First-principles data

With PBEsol, we obtain for hexagonal CdS a B_0 of 61 GPa. As measured, it has a bulk modulus of 59 GPa (hexagonal, 293 K, polycrystal average from single-crystal data).

Calculations on alpha-Ca with LDA yield an electronic DOS in a window of about ±0.2 eV centered on the Fermi energy of 1.204 states/eV per atom, a ⟨v_F⟩ of 3.362 10⁵ m/s, a direction-averaged Drude plasma frequency of 3.581 eV and an orientationally averaged ρλ figure of merit of 12.19 10⁻¹⁶ Ω m².

With PBEsol, we obtain for YTaS4 (P2/c) a calculated lowest direct band-gap energy E_dir of 1.179 eV.

With PET-MAD-S 1.6 (machine-learned potential), we obtain for GeSiC2 (P-4m2) (under uniaxial strain of -1% in the [001] direction) a V/N of 11 Å³/atom.